Calculated properties

According to r2SCAN molecular dynamics, the recoil ejection of Ge from the surface of (100) germanium substrate, originally bare with buckled dimers in a p(2×2) pattern, that has taken up 3.1 × 10¹⁴ O atoms cm⁻² (kick along the outward normal to the Ge atom, which has 1 Ge-Ge and 3 Ge-O bonds to the surface and is outermost, 1.28 nm² cell at 0 K, one trajectory after a recoil of 4.322 eV) (remark: may be off, as the trajectory didn't conserve energy well) has an angle of its flight from the normal (as the GeO comes clear) of 56 degrees, a kinetic energy of its lateral motion (as the GeO comes clear) of 0.41 eV, a kinetic energy of its rotation and vibration (as the GeO comes clear) of 0.02 eV, a kinetic energy of the slab (as the GeO comes clear) of 0.42 eV and a largest displacement in the slab (as the GeO comes clear) of 0.38 Å.
According to r2SCAN molecular dynamics, the recoil ejection of AlCl2 from the surface of initially bare Al(100), then modified (added Cl: 6.3 per nm²) (kick along the outward normal to the group AlCl2 as a whole, which has 2 Al-Cl bonds to the surface and whose Al lies 1.81 Å below the highest atom, 1.27 nm² cell at 0 K, one trajectory after a recoil of 2.807 eV) has an angle of its flight from the normal (as the AlCl3 comes clear) of 26 degrees, a kinetic energy of its lateral motion (as the AlCl3 comes clear) of 0.03 eV, a kinetic energy of its rotation and vibration (as the AlCl3 comes clear) of 0.28 eV, a kinetic energy of the slab (as the AlCl3 comes clear) of 0.46 eV and a largest displacement in the slab (as the AlCl3 comes clear) of 2.48 Å.